First-principles data

[harmonic transition-state theory on optB88-vdW//rev-vdW-DF2] the reaction O2* → 2 O* on Ru(0001) precovered with 5.9 Cl per nm², 1.02 nm² cell (remark: the same calculation in rev-vdW-DF2 missed its lab check on clean surfaces' barriers): log10 of the forward rate constant in s⁻¹ (200 °C) = 12.9, log10 of the forward rate constant in s⁻¹ (300 °C) = 13.0, log10 of the forward rate constant in s⁻¹ (400 °C) = 13.0, log10 of the backward rate constant in s⁻¹ (300 °C, per site at unit coverages) = -15.8
[harmonic transition-state theory on optB88-vdW//rev-vdW-DF2] reaction Ir(Me-amd)(CO)2* + O* → Ir(Me-amd)(CO)* + CO2* on Ir(111) precovered with 7.4 O per nm², 1.61 nm² cell, Me-amd: N,N'-dimethylacetamidinate (remark: the same calculation in rev-vdW-DF2 missed its lab check on clean surfaces' barriers; the barrier may be too high, as the path starts above the reactants' lowest state; the barrier may be too low, as DFT didn't follow the whole path; DFT didn't follow the whole path; may be too fast, as any rise to the separated fragments isn't counted): log10 of the forward rate constant in s⁻¹ (200 °C, per site at unit coverages) = -2.6, log10 of the forward rate constant in s⁻¹ (300 °C, per site at unit coverages) = 0.4, log10 of the forward rate constant in s⁻¹ (400 °C, per site at unit coverages) = 2.5
[harmonic transition-state theory on r2SCAN+rVV10//rev-vdW-DF2] cyclo[CH(CH2CH3)CH2CH2CH2CH2]* + * → cyclo[C(CH2CH3)CH2CH2CH2CH2]* + H* over Rh(100) (remark: the same calculation in rev-vdW-DF2 missed its lab check on barriers): log10 of the forward rate constant in s⁻¹ (200 °C) = 7.8, log10 of the forward rate constant in s⁻¹ (300 °C) = 8.7, log10 of the forward rate constant in s⁻¹ (400 °C) = 9.3, log10 of the backward rate constant in s⁻¹ (300 °C, per site at unit coverages) = 6.9, log10 of the reaction probability per collision from the gas (300 °C) = 0.0
[harmonic transition-state theory on RPBE//rev-vdW-DF2] elementary step MoOCl4* + Al* ⟶ MoOCl3* + AlCl* on Al-precovered Mo(110) at 14.3 Al per nm², 1.12 nm² cell (remark: it may split as it lands; only an estimate, as no saddle converged; may be too fast, as any rise to the separated fragments isn't counted): log10 of the forward rate constant in s⁻¹ (200 °C, per site at unit coverages) = 4.7, log10 of the forward rate constant in s⁻¹ (300 °C, per site at unit coverages) = 6.2, log10 of the forward rate constant in s⁻¹ (400 °C, per site at unit coverages) = 7.2